When an isolated sheet of TiZr2S6 (uniaxial strain of -2.4% in the sheet plane, transverse to the shortest primitive vector) is calculated with HSE03, the electron affinity χ is 5.4 eV.
We ran HSEsol on an isolated sheet of CuAlTe2 (copper aluminum ditelluride) (uniaxial strain of +1.5% in the sheet plane, transverse to the shortest primitive vector) and found that its ionisation energy is 5.1 eV.
We ran PBEsol on rhombohedral MgZnHf2O6 [R3] and found that its bulk modulus K is 161 GPa.
When 2H delafossite copper aluminum oxide (-1.5% uniaxial deformation along [0001]) is calculated with CHGNet 0.3.0 (machine-learned potential), the E_strain is 2.987 meV atom⁻¹ and the uniaxial stress σ (positive in tension) is -6.046 GPa.
When tetragonal VMoN2 [P4/mmm] (under 3 GPa) is calculated with PBEsol (remark: doubtful), the total magnetic moment per atom is 0.1 μ_B/atom.
We ran r2SCAN on monoclinic ordered In0.75Al0.25P [Cm] (uniaxial ε_[001] = -2.4%, ε_⊥ = 0) and found that its average nearest-neighbor distance ⟨d_NN⟩ is 2.438 Å, its minimum distance from Al to its nearest neighbors is 2.353 Å and its longest center-to-vertex distance in the Al coordination polyhedron is 2.407 Å.
When monoclinic SnSi5C2Ge4 [Pm] (biaxial ε_∥ = -1%, (001) plane) is calculated with PBEsol (remark: doubtful), the density of states within about 0.4 eV of the Fermi energy is 0.206 states/eV per atom and the E_strain is 2.142 meV atom⁻¹.
When trigonal ZrGeSi2O8 [P3] is calculated with PBE (remark: doubtful), the directional harmonic mean hole mass ⟨1/m_h*⟩⁻¹ is 2.582 mₑ.
We ran PBEsol on trigonal NbSi5C6 [P3m1] and found that its volume is 11 Å3/atom.
When monoclinic Mg2Cd2Te3Se [C2] (biaxial ε_∥ = -0.5%, (001) plane) is calculated with HSE06@PBE, the theoretical lowest direct bandgap is 2.205 eV.
We ran PBEsol on tetragonal ordered ZnS0.5Se0.5 [P-4m2] and found that its mass density is 4.829 g/cm³, its average nearest-neighbor distance ⟨d_NN⟩ is 2.361 Å, its cell parameter a is 3.889 Å, its c is 5.498 Å and its shortest Zn nearest-neighbor distance is 2.339 Å.
We ran HSE06@PBE on monoclinic ordered W0.5Mo0.5Te2 [Cm] (under 1 GPa) and found that its theoretical band gap E_g is 1.0 eV.